Computed values

amorphous Ga-Zn oxide (Ga:Zn = 2:1), O atom (bonded to 2 Ga and 1 Zn; 3.16 Å from the defect) at an O vacancy (charge +2; the missing O was bonded to 2 Ga and 1 Zn; nearest metals Ga at 2.0 Å, Ga at 2.4 Å, Zn at 2.9 Å, Ga at 3.0 Å and Zn at 3.7 Å) | DFT (r2SCAN) (remark: such values missed their lab check; a learned potential made the glass; includes a lasting rearrangement of the glass) | C_Q (e²qQ/h) of ¹⁷O 5.78 MHz | η (EFG) 0.53
amorphous 3:2:1 indium-gallium-zinc oxide, O atom (bonded to 1 In and 2 Ga; 2.92 Å from the defect) at interstitial H (charge -1; as a hydroxyl; nearest metals Ga at 2.3 Å, Zn at 2.6 Å, In at 2.7 Å, Ga at 2.7 Å and Ga at 3.0 Å) | LAK on r²SCAN geometries (remark: such values missed their lab check; a learned potential made the glass; it may ionize in a larger cell; metals trap two of the electrons, and in HSE06 such forms are almost never as stable as charge +1) | C_Q (e²qQ/h) of ¹⁷O 4.74 MHz
amorphous 5:1:3 indium-gallium-zinc oxide, O atom (bonded to 3 In and 1 Zn; 2.97 Å from the defect) at an O vacancy (charge 0; the missing O was bonded to 2 In and 2 Zn; nearest metals Zn at 1.5 Å, In at 1.9 Å, In at 2.0 Å, Zn at 2.9 Å and Zn at 3.5 Å) | LAK on r²SCAN geometries (remark: such values missed their lab check; a learned potential made the glass; the structure isn't a minimum in HSE06) | C_Q (e²qQ/h) of ¹⁷O 2.52 MHz
amorphous 1:2:1 indium-gallium-zinc oxide, O atom (bonded to 1 In and 2 Ga; 3.87 Å from the defect) at interstitial H (charge -1; as a hydroxyl; nearest metals Ga at 2.2 Å, Zn at 2.4 Å, Zn at 2.5 Å, Ga at 2.5 Å and Zn at 2.6 Å) | DFT (r2SCAN) (remark: such values missed their lab check; a learned potential made the glass; metals trap two of the electrons, and in HSE06 such forms are almost never as stable as charge +1; includes a lasting rearrangement of the glass) | C_Q (e²qQ/h) of ¹⁷O 5.16 MHz | η (EFG) 0.68
amorphous Ga-Zn-O with Ga:Zn = 1:1, O atom (bonded to 2 Ga and 1 Zn; 3.22 Å from the defect) at an O vacancy holding one H (charge +1; as H on metal; the missing O was bonded to 1 Ga and 2 Zn; nearest metals Zn at 2.0 Å, Ga at 2.1 Å, Zn at 2.3 Å, Ga at 2.9 Å and Ga at 3.2 Å) | LAK on r²SCAN geometries (remark: such values missed their lab check; a learned potential made the glass) | C_Q (e²qQ/h) of ¹⁷O -5.32 MHz
InGaZnO₄ (amorphous), O atom (bonded to 1 In, 1 Ga and 1 Zn; 2.79 Å from the defect) at an O vacancy with one H 2.2 Å away (charge -1; as H on metal; the missing O was bonded to 1 Ga and 2 Zn; the metals nearest to the vacant site are Zn at 1.6 Å, Ga at 1.7 Å, Zn at 1.7 Å, Zn at 2.7 Å and Zn at 3.3 Å) | LAK on r²SCAN geometries (remark: such values missed their lab check; a learned potential made the glass; it may ionize in a larger cell; metals trap two of the electrons, and in HSE06 such forms are almost never as stable as charge +1) | C_Q (e²qQ/h) of ¹⁷O 3.71 MHz
amorphous 10:1:1 indium-gallium-zinc oxide, O atom (bonded to 4 In; 3.54 Å from the defect) at interstitial H (charge +1; as a hydroxyl; nearest metals Zn at 2.5 Å, In at 2.8 Å, In at 2.9 Å, In at 3.0 Å and In at 3.0 Å) | HSE06 on r²SCAN geometries (remark: such values missed their lab check; a learned potential made the glass; the structure isn't a minimum in HSE06; includes a lasting rearrangement of the glass) | C_Q (e²qQ/h) of ¹⁷O 0.67 MHz
amorphous In-Ga-Zn oxide (In:Ga:Zn = 4:1:1), O atom (bonded to 2 In and 1 Ga; 2.61 Å from the defect) at an O vacancy holding two H (charge 0; as two H on metals; the missing O was bonded to 4 In; nearest metals In at 2.1 Å, In at 2.2 Å, In at 2.3 Å, In at 2.4 Å and Ga at 3.2 Å) | DFT (r2SCAN) (remark: such values missed their lab check; a learned potential made the glass) | C_Q (e²qQ/h) of ¹⁷O 5.70 MHz | η (EFG) 0.38
amorphous 3:1:2 indium-gallium-zinc oxide, O atom (bonded to 1 In, 1 Ga and 2 Zn; 3.43 Å from the defect) at an O vacancy holding one H (charge +1; as H on metal; the missing O was bonded to 3 In and 1 Ga; nearest metals Ga at 1.9 Å, In at 2.2 Å, In at 2.3 Å, In at 2.7 Å and Zn at 3.0 Å) | LAK on r²SCAN geometries (remark: such values missed their lab check; a learned potential made the glass) | C_Q (e²qQ/h) of ¹⁷O -2.48 MHz
amorphous 5:1:6 indium-gallium-zinc oxide, O atom (bonded to 2 In and 2 Zn; 3.46 Å from the defect) at an O vacancy (charge +2; the missing O was bonded to 4 Zn; nearest metals Zn at 2.5 Å, Zn at 2.6 Å, Zn at 2.6 Å, Zn at 2.9 Å and Zn at 3.0 Å) | LAK on r²SCAN geometries (remark: such values missed their lab check; a learned potential made the glass) | C_Q (e²qQ/h) of ¹⁷O 3.45 MHz
amorphous In-Zn-O with In:Zn = 1:3, O atom (bonded to 2 In and 1 Zn; 3.08 Å from the defect) at an O vacancy with one H 3.9 Å away (charge -1; as H on metal; the missing O was bonded to 1 In and 3 Zn; the metals nearest to the vacant site are Zn at 1.5 Å, Zn at 1.7 Å, Zn at 1.8 Å, Zn at 2.6 Å and Zn at 2.9 Å) | HSE06 on r²SCAN geometries (remark: such values missed their lab check; a learned potential made the glass; metals trap two of the electrons, and in HSE06 such forms are almost never as stable as charge +1) | C_Q (e²qQ/h) of ¹⁷O 5.12 MHz
amorphous Ga-Zn oxide (Ga:Zn = 1:2), O atom (bonded to 2 Ga and 2 Zn; 3.00 Å from the defect) at an O vacancy holding one H (charge +1; as H on metal; the missing O was bonded to 4 Zn; nearest metals Zn at 1.7 Å, Zn at 1.9 Å, Zn at 2.1 Å, Zn at 2.4 Å and Zn at 3.4 Å) | HSE06 on r²SCAN geometries (remark: such values missed their lab check; a learned potential made the glass) | C_Q (e²qQ/h) of ¹⁷O -3.81 MHz
amorphous 2:1:1 indium-gallium-zinc oxide, O atom (bonded to 2 In, 1 Ga and 1 Zn; 3.03 Å from the defect) at an O vacancy holding two H (charge +2; as one H on metal and a hydroxyl; the missing O was bonded to 1 In, 2 Ga and 1 Zn; nearest metals Ga at 1.7 Å, Zn at 2.0 Å, In at 2.2 Å, Ga at 2.9 Å and In at 3.8 Å) | HSE06 on r²SCAN geometries (remark: such values missed their lab check; a learned potential made the glass; the sign means little, as η is near 1) | C_Q (e²qQ/h) of ¹⁷O -2.13 MHz
amorphous 1:3:2 indium-gallium-zinc oxide, O atom (bonded to 1 In, 1 Ga and 2 Zn; 2.88 Å from the defect) at interstitial H (charge +1; as a hydroxyl; nearest metals Ga at 2.3 Å, Ga at 2.4 Å, Zn at 2.5 Å, Zn at 2.9 Å and Ga at 3.1 Å) | LAK on r²SCAN geometries (remark: such values missed their lab check; a learned potential made the glass; includes a lasting rearrangement of the glass) | C_Q (e²qQ/h) of ¹⁷O -1.35 MHz
amorphous In-Ga-O with In:Ga = 2:1, O atom (bonded to 3 In at 2.04 to 2.14 Å), defect-free, quenched sample 6 | LAK on r²SCAN geometries (remark: such values missed their lab check; a learned potential made the glass) | C_Q (e²qQ/h) of ¹⁷O 5.49 MHz
amorphous 4:2:3 indium-gallium-zinc oxide, O atom (bonded to 2 In, 1 Ga and 1 Zn; 3.02 Å from the defect) at an O vacancy holding one H (charge -1; as H on metal; the missing O was bonded to 1 In, 1 Ga and 1 Zn; nearest metals Ga at 1.8 Å, Zn at 2.5 Å, In at 2.6 Å, Zn at 3.0 Å and In at 3.5 Å) | HSE06 on r²SCAN geometries (remark: such values missed their lab check; a learned potential made the glass; it may ionize in a larger cell; metals trap two of the electrons, and in HSE06 such forms are almost never as stable as charge +1) | C_Q (e²qQ/h) of ¹⁷O 2.97 MHz
amorphous In-Zn oxide (In:Zn = 1:1), O atom (bonded to 1 In and 3 Zn at 1.86 to 2.09 Å), defect-free, quenched sample 6 | r²SCAN with semicore states (remark: such values missed their lab check; a learned potential made the glass) | C_Q (e²qQ/h) of ¹⁷O 1.36 MHz
Ga₂O₃ (amorphous), O atom (bonded to 3 Ga; 3.84 Å from the defect) at interstitial H (charge +1; as a hydroxyl; nearest metals Ga at 2.4 Å, Ga at 2.4 Å, Ga at 2.6 Å, Ga at 2.7 Å and Ga at 3.4 Å) | HSE06 on r²SCAN geometries (remark: such values missed their lab check; a learned potential made the glass) | C_Q (e²qQ/h) of ¹⁷O 6.20 MHz
amorphous In-Ga-O with In:Ga = 3:1, O atom (bonded to 4 In; 3.48 Å from the defect) at interstitial H (charge +1; as a hydroxyl; nearest metals Ga at 2.2 Å, In at 2.6 Å, In at 3.0 Å, Ga at 3.1 Å and In at 3.2 Å) | LAK on r²SCAN geometries (remark: such values missed their lab check; a learned potential made the glass) | C_Q (e²qQ/h) of ¹⁷O -1.80 MHz
amorphous 2:3:1 indium-gallium-zinc oxide, O atom (bonded to 2 Ga and 1 Zn; 3.16 Å from the defect) at interstitial H (charge +1; as a hydroxyl; nearest metals Zn at 2.5 Å, In at 2.7 Å, Zn at 2.7 Å, In at 2.8 Å and Ga at 3.1 Å) | HSE06 on r²SCAN geometries (remark: such values missed their lab check; a learned potential made the glass; includes a lasting rearrangement of the glass) | C_Q (e²qQ/h) of ¹⁷O 4.68 MHz
amorphous In-Zn-O with In:Zn = 1:2, O atom (bonded to 2 In and 2 Zn at 1.93 to 2.30 Å) (the lower in coupling of 2 such), defect-free, quenched sample 4 | LAK on r²SCAN geometries (remark: such values missed their lab check; a learned potential made the glass) | C_Q (e²qQ/h) of ¹⁷O 2.03 MHz
amorphous In-Zn-O with In:Zn = 5:1, O atom (bonded to 3 In and 1 Zn; 2.11 Å from the defect) at interstitial H (charge +1; as a hydroxyl; nearest metals Zn at 2.3 Å, Zn at 2.3 Å, In at 2.5 Å, In at 2.6 Å and In at 2.7 Å) | DFT (r2SCAN) (remark: such values missed their lab check; a learned potential made the glass) | C_Q (e²qQ/h) of ¹⁷O 1.95 MHz | η (EFG) 0.78
amorphous In-Ga oxide (In:Ga = 1:5), O atom (bonded to 1 In and 3 Ga; to 1 In and 2 Ga without the defect; 2.70 Å from the defect) at an O vacancy with two H 3.9 and 4.1 Å away (charge 0; as two H on metals; the missing O was bonded to 3 Ga; the metals nearest to the vacant site are Ga at 2.1 Å, Ga at 2.1 Å, Ga at 2.8 Å, Ga at 2.9 Å and Ga at 2.9 Å) | LAK on r²SCAN geometries (remark: such values missed their lab check; a learned potential made the glass; includes a lasting rearrangement of the glass) | C_Q (e²qQ/h) of ¹⁷O 1.99 MHz
amorphous In-Ga-O with In:Ga = 1:2, O atom (bonded to 2 In and 2 Ga; 2.79 Å from the defect) at interstitial H (charge +1; as a hydroxyl; nearest metals Ga at 2.3 Å, Ga at 2.5 Å, Ga at 2.6 Å, In at 2.8 Å and In at 2.9 Å) | DFT (r2SCAN) (remark: such values missed their lab check; a learned potential made the glass) | C_Q (e²qQ/h) of ¹⁷O -3.10 MHz | η (EFG) 0.82